First-principles data

GaSb (space group F-43m), relaxed (111)[11-2] shear, constant hydrostatic P = 4 GPa, stress and strain measured from the pressurized state by r²SCAN -> lowest phonon frequency on a small supercell's q-grid at shear strain γ = 21% (zone-center acoustic modes omitted, negative for an unstable mode) 1.33 THz
SiC (space group F-43m), fully relaxed (110)[1-10] shear deformation by r²SCAN -> lowest phonon frequency on a small supercell's q-grid at shear strain γ = 45.5% (zone-center acoustic modes omitted, negative for an unstable mode) 4.15 THz
RuSi (space group Pm-3m), under a constant hydrostatic pressure of 4 GPa, in tension along [100], other stresses relaxed, stress and strain counted from the hydrostatic state by r²SCAN -> lowest phonon frequency at 7.5% tensile strain (small-supercell wavevectors, translational modes excluded, negative if imaginary) 1.90 THz
Al3Ta (space group I4/mmm), D0_22 structure, biaxial tension in (100) with ε₁₁ = ε₂₂, σ₃₃ = 0 along the plane normal by r²SCAN (remark: past the first instability in r2SCAN) -> lowest vibrational frequency of a small supercell biaxially strained by 9% (rigid translations removed, imaginary shown as negative) -1.44 THz
NbAl3 (space group I4/mmm), D022 structure, in shear on (110) along [1-10], other stresses relaxed by r²SCAN -> lowest phonon frequency on a small supercell's q-grid at shear strain γ = 14% (zone-center acoustic modes omitted, negative for an unstable mode) 3.35 THz, lowest phonon frequency on a small supercell's q-grid at shear strain γ = 17.5% (zone-center acoustic modes omitted, negative for an unstable mode) 1.42 THz
CdTe (space group F-43m), under equibiaxial tensile strain in the (100) plane, relaxed along the normal by r²SCAN -> lowest vibrational frequency of a small supercell biaxially strained by 16% (rigid translations removed, imaginary shown as negative) 0.74 THz
CdSe (space group F-43m), stretched along [111], otherwise unconstrained by r²SCAN -> lowest phonon frequency at 15% tensile strain (small-supercell wavevectors, translational modes excluded, negative if imaginary) 0.97 THz
TiSi2 (space group Cmcm), C49 structure, axes a < c < b, shear on (010) along [100], all other stresses relaxed by r²SCAN (remark: past the first instability in r2SCAN) -> lowest phonon frequency on a small supercell's q-grid at shear strain γ = 21% (zone-center acoustic modes omitted, negative for an unstable mode) 2.13 THz
NiSi2 (space group Fm-3m), fluorite-type structure, in shear on (001) along [110], other stresses relaxed by r²SCAN -> lowest phonon frequency on a small supercell's q-grid at shear strain γ = 24.5% (zone-center acoustic modes omitted, negative for an unstable mode) 2.10 THz
HfC (space group Fm-3m), stretched along [100], otherwise unconstrained by r²SCAN -> lowest phonon frequency at 5% tensile strain (small-supercell wavevectors, translational modes excluded, negative if imaginary) 3.16 THz, lowest phonon frequency at 7.5% tensile strain (small-supercell wavevectors, translational modes excluded, negative if imaginary) 1.78 THz
RuO2 (space group P42/mnm), rutile-type, pulled along [001] with all other stress components at zero by r²SCAN (remark: past the first instability in r2SCAN) -> lowest phonon frequency at 15% tensile strain (small-supercell wavevectors, translational modes excluded, negative if imaginary) -2.91 THz, lowest phonon frequency at 17.5% tensile strain (small-supercell wavevectors, translational modes excluded, negative if imaginary) -4.64 THz
MgF2 (space group P42/mnm), rutile-type structure, in tension along [110], other stresses relaxed by r²SCAN (remark: past the first instability in r2SCAN) -> lowest phonon frequency at 10% tensile strain (small-supercell wavevectors, translational modes excluded, negative if imaginary) -2.19 THz, lowest phonon frequency at 12.5% tensile strain (small-supercell wavevectors, translational modes excluded, negative if imaginary) -4.88 THz
PdSi (space group Pnma), MnP-type phase, lattice parameters b < a < c, shear deformation in the (101)[010] system with relaxation of the other stresses by r²SCAN -> lowest Γ-point optical mode frequency at a shear strain of 14% (imaginary frequencies given as negative) 1.68 THz
Rh (space group Fm-3m), under [110] uniaxial compressive stress by r²SCAN (remark: past the first instability in r2SCAN) -> minimum phonon frequency over q-points commensurate with a small supercell at a compressive strain of 12% (excluding acoustic modes at Γ, imaginary given as negative) -1.88 THz, minimum phonon frequency over q-points commensurate with a small supercell at a compressive strain of 17.3% (excluding acoustic modes at Γ, imaginary given as negative) -5.04 THz
Ni (space group Fm-3m), in shear on (001) along [110], other stresses relaxed by PBEsol (remark: past the first instability in PBEsol) -> lowest phonon frequency on a small supercell's q-grid at shear strain γ = 17.5% (zone-center acoustic modes omitted, negative for an unstable mode) -1.26 THz, lowest phonon frequency on a small supercell's q-grid at shear strain γ = 21% (zone-center acoustic modes omitted, negative for an unstable mode) -2.45 THz
Mo3Si (space group Pm-3n), structure type Cr3Si, shear plane (011), shear direction [100], other σ_ij = 0 by r²SCAN -> lowest phonon frequency on a small supercell's q-grid at shear strain γ = 17.5% (zone-center acoustic modes omitted, negative for an unstable mode) 3.31 THz, lowest phonon frequency on a small supercell's q-grid at shear strain γ = 24.5% (zone-center acoustic modes omitted, negative for an unstable mode) 1.84 THz